- non-crystalline Ga-Zn oxide of metal composition Ga:Zn = 5:1, O atom (bonded to 2 Ga and 1 Zn; 2.72 Å from the defect) at interstitial H (charge -1; as a hydroxyl; nearest metals Ga at 2.4 Å, Ga at 2.5 Å, Ga at 2.6 Å, Ga at 3.1 Å and Ga at 3.2 Å): LAK on r2SCAN geometries (remark: such values missed their lab check; a learned potential made the glass; metals trap two of the electrons; includes a lasting rearrangement of the glass) C_Q(¹⁷O) -5.03 MHz
- amorphous In-Ga-Zn-O (In:Ga:Zn = 2:3:1), O atom (bonded to 1 In, 1 Ga and 2 Zn at 1.92 to 2.29 Å), pristine, quenched model 5: HSE06 on r2SCAN geometries (remark: such values missed their lab check; a learned potential made the glass) C_Q(¹⁷O) -2.26 MHz
- amorphous In-Ga-Zn-O (In:Ga:Zn = 3:2:1), O atom (bonded to 4 In; 3.24 Å from the defect) at interstitial H (charge +1; as a hydroxyl; nearest metals Ga at 2.4 Å, Ga at 2.6 Å, Ga at 2.6 Å, In at 2.6 Å and In at 2.9 Å): HSE06 on r2SCAN geometries (remark: such values missed their lab check; a learned potential made the glass) C_Q(¹⁷O) 3.85 MHz
- amorphous In-Zn oxide (In:Zn = 5:1), O atom (bonded to 3 In and 1 Zn; 2.79 Å from the defect) at interstitial H (charge +1; as a hydroxyl; nearest metals In at 2.6 Å, In at 2.7 Å, In at 2.8 Å, In at 2.9 Å and In at 3.1 Å): LAK on r2SCAN geometries (remark: such values missed their lab check; a learned potential made the glass) C_Q(¹⁷O) -2.08 MHz
- amorphous Ga-Zn oxide (Ga:Zn = 1:1), O atom (bonded to 2 Ga and 1 Zn; 1.60 Å from the defect) at an O vacancy (charge 0; the missing O was bonded to 3 Ga; nearest metals Ga at 1.5 Å, Ga at 1.9 Å, Ga at 2.1 Å, Zn at 3.2 Å and Zn at 3.6 Å): DFT-r2SCAN (remark: such values missed their lab check; a learned potential made the glass; includes a lasting rearrangement of the glass) C_Q(¹⁷O) 5.55 MHz, asymmetry parameter of the nuclear quadrupole interaction 0.61
- amorphous In-Ga oxide (In:Ga = 2:1), O atom (bonded to 2 In and 1 Ga at 1.82 to 2.35 Å), defect-free, quenched sample 8: DFT-r2SCAN (remark: such values missed their lab check; a learned potential made the glass) C_Q(¹⁷O) -3.72 MHz, asymmetry parameter of the nuclear quadrupole interaction 0.62
- non-crystalline In-Ga oxide of metal composition In:Ga = 1:5, O atom (bonded to 1 In and 2 Ga; 2.65 Å from the defect) (the higher in coupling of 2 such) at interstitial H (charge -1; as H on metal; nearest metals Ga at 1.6 Å, In at 2.0 Å, In at 3.3 Å, Ga at 3.4 Å and Ga at 3.5 Å): HSE06 on r2SCAN geometries (remark: such values missed their lab check; a learned potential made the glass; usually not the lowest form at this charge) C_Q(¹⁷O) -3.58 MHz
- amorphous Ga-Zn oxide (Ga:Zn = 2:1), O atom (bonded to 2 Ga and 1 Zn; 2.92 Å from the defect) at an O vacancy holding one H (charge -1; as H on metal; the missing O was bonded to 3 Ga; nearest metals Ga at 1.5 Å, Ga at 1.7 Å, Ga at 2.1 Å, Zn at 3.6 Å and Ga at 3.6 Å): LAK on r2SCAN geometries (remark: such values missed their lab check; a learned potential made the glass; metals trap two of the electrons; the sign means little, as η is near 1) C_Q(¹⁷O) 4.61 MHz
- low-density amorphous InGaZnO₄ (5.53 g/cm³), O atom (bonded to 1 In and 2 Zn; 2.79 Å from the defect) at interstitial H (charge +1; as a hydroxyl; nearest metals Ga at 2.3 Å, Zn at 2.4 Å, Zn at 2.5 Å, Zn at 2.5 Å and Ga at 2.9 Å): LAK on r2SCAN geometries (remark: such values missed their lab check; a learned potential made the glass) C_Q(¹⁷O) 3.31 MHz
- non-crystalline In-Ga oxide of metal composition In:Ga = 3:1, O atom (bonded to 3 In and 1 Ga; 3.75 Å from the defect) at interstitial H (charge -1; as a hydroxyl; nearest metals In at 2.3 Å, In at 2.4 Å, In at 2.7 Å, In at 2.9 Å and In at 2.9 Å): LAK on r2SCAN geometries (remark: such values missed their lab check; a learned potential made the glass; metals trap two of the electrons, and in HSE06 such forms are almost never as stable as charge +1) C_Q(¹⁷O) 2.70 MHz
- amorphous In-Ga-Zn-O (In:Ga:Zn = 1:4:1), O atom (bonded to 1 In and 2 Ga; 2.68 Å from the defect) at an O vacancy (charge 0; the missing O was bonded to 3 Ga; nearest metals Ga at 1.5 Å, Ga at 1.6 Å, Ga at 2.6 Å, Ga at 3.5 Å and Zn at 3.5 Å): LAK on r2SCAN geometries (remark: such values missed their lab check; a learned potential made the glass) C_Q(¹⁷O) 4.03 MHz
- non-crystalline In-Zn oxide of metal composition In:Zn = 2:1, O atom (neighbours Zn at 2.02 Å (which has 4 O), In at 2.10 Å (5 O), In at 2.25 Å (6 O), In at 2.28 Å (6 O); 2.65 Å from the defect) at an O vacancy holding one H (charge +1; as H on metal; the missing O was bonded to 3 In and 1 Zn; nearest metals In at 2.0 Å, Zn at 2.2 Å, In at 2.2 Å, In at 2.7 Å and Zn at 3.3 Å): HSE06 on r2SCAN geometries (remark: such values missed their lab check; a learned potential made the glass) C_Q(¹⁷O) 2.77 MHz, asymmetry parameter of the nuclear quadrupole interaction 0.74
- a-Ga₂O₃, O atom (bonded to 3 Ga at 1.84 to 1.94 Å) (the 3rd highest in coupling of 3 such), pristine, quenched model 5: DFT-r2SCAN (remark: such values missed their lab check; a learned potential made the glass) C_Q(¹⁷O) -4.79 MHz, asymmetry parameter of the nuclear quadrupole interaction 0.79
- non-crystalline Ga-Zn oxide of metal composition Ga:Zn = 1:2, O atom (bonded to 2 Ga and 1 Zn at 1.84 to 2.00 Å), pristine, quenched model 3: HSE06 on r2SCAN geometries (remark: such values missed their lab check; a learned potential made the glass) C_Q(¹⁷O) 5.79 MHz
- amorphous In-Ga-Zn-O (In:Ga:Zn = 1:2:1), O atom (bonded to 2 Ga and 1 Zn at 1.89 to 1.98 Å), pristine, quenched model 8: DFT-r2SCAN (remark: such values missed their lab check; a learned potential made the glass) C_Q(¹⁷O) 4.07 MHz, asymmetry parameter of the nuclear quadrupole interaction 0.33
- non-crystalline In-Ga oxide of metal composition In:Ga = 1:1, O atom (bonded to 2 In and 1 Ga at 1.84 to 2.29 Å), pristine, quenched model 5: HSE06 on r2SCAN geometries (remark: such values missed their lab check; a learned potential made the glass) C_Q(¹⁷O) 5.16 MHz
- amorphous In-Ga-Zn-O (In:Ga:Zn = 10:1:1), O atom (neighbours In at 2.13 Å (which has 5 O), In at 2.14 Å (5 O), In at 2.29 Å (5 O), In at 2.29 Å (5 O); 2.79 Å from the defect) at an O vacancy (charge +2; the missing O was bonded to 3 In and 1 Zn; nearest metals In at 2.0 Å, Zn at 2.2 Å, In at 2.2 Å, In at 2.9 Å and Zn at 3.1 Å): LAK on r2SCAN geometries (remark: such values missed their lab check; a learned potential made the glass; includes a lasting rearrangement of the glass) C_Q(¹⁷O) 2.31 MHz, asymmetry parameter of the nuclear quadrupole interaction 0.35